Simulation summary

Crystal, Case, Method, Remark, Result
"NH2- and H-passivated Si(100)-2×1 with one of each per dimer, lined up on opposite sides of the dimer row", "reaction N-H* + GaMe3 → N-GaMe2* + CH4 (first ligand exchange), 1.18 nm² cell", rev-vdW-DF2//r2SCAN+rVV10, not checked against measurements, "pre-reaction adsorption energy (negative = energetically favorable) -0.91 eV; ΔE from infinitely separated reactants to infinitely separated products -1.37 eV; net energy change for adsorption plus surface reaction, starting from separated reactants and excluding product desorption -1.54 eV; volatile by-product desorption energy 0.17 eV"
H-free amorphous silicon oxycarbide with 9 at.% C (Si42C10O64 model), "one HCl molecule, at one cell's lowest site, centred 3.26 Å from the nearest atom of the undisturbed glass, closest contact H to O 2.03 Å", PBE0-D3(BJ) on r2SCAN+rVV10 geometries, "not checked against measurements; the glass is a bond-switching model; for the intact gas, which may also react with the glass", "incorporation energy E_inc (free-gas reference, negative means bound) -0.48 eV"